Simulation summary

monoclinic Zn4Cd2S2TeSe3 [Cm, no. 8] (+2% axial strain in the [001] direction) was studied in LDA, where its theoretical direct gap Eg,dir equals 0.574 eV.
Within r²SCAN+SOC, monoclinic Sn3Pd7 [C2/m, no. 12] (ε_biax = +3% in the (001) plane) is found to have a DOS within ~0.2 eV of EF of 0.400 states/eV per atom.